DFT results

An O atom (bonded to 3 In and 1 Zn; 3.63 Å from the defect) at an O vacancy holding one H (charge -1; as H on metal; the missing O was bonded to 2 In and 2 Zn; nearest metals Zn at 1.8 Å, Zn at 1.9 Å, In at 2.1 Å, In at 2.6 Å and Zn at 3.7 Å) in amorphous In-Ga-Zn-O (In:Ga:Zn = 3:1:1) was studied in LAK on r2SCAN geometries (remark: such values missed their lab check; a learned potential made the glass; it may ionize in a larger cell; metals trap two of the electrons, and in HSE06 such forms are almost never as stable as charge +1), where its ¹⁷O C_Q equals 1.40 MHz.